First-principles data

With RPBE//rev-vdW-DF2, we obtain for the reaction Al(CH3)3Cl* + RuCl(CO)3* → Ru(CH3)Cl(CO)3* + Al(CH3)2Cl* on Ru(0001) (remark: a bond is so stretched that an adsorbate may be little more than its pieces; close to its periodic image, so may depend on the cell's size; the barrier may be far too high, as the path may not begin at the reactant's lowest pose; the path may not begin at the reactant's pose; only an estimate, as no saddle converged) an ETS − EIS, with the reactants adsorbed separately as the initial state of 2.16 eV.

Calculations on cyclo[C(CHCH3)CHCHCHCH]_ad + O_ad → cyclo[C(CHCH2)CHCHCHCH]_ad + OH_ad on the (110) surface of Mo with rev-vdW-DF2 (remark: this method missed its lab check) yield an ETS − EIS, with the reactants adsorbed separately as the initial state of 1.12 eV.

Calculations on the step BCl* + H* → HCl* + B* on the (111) facet of Rh with r²SCAN+rVV10//rev-vdW-DF2 (remark: the same calculation in rev-vdW-DF2 missed its lab check; the slab's lower magnetic state isn't used) yield an ETS − EIS, with the reactants adsorbed separately as the initial state of 2.20 eV.

Calculations on the reaction cyclo[CCH(O)CHCH2CHCH]* + O* → cyclo[CCH(O)CHCHCHCH]* + OH* on Ir(211) with r²SCAN+rVV10//rev-vdW-DF2 (remark: the same calculation in rev-vdW-DF2 missed its lab check) yield an ETS − EIS, with the reactants adsorbed separately as the initial state of 1.44 eV.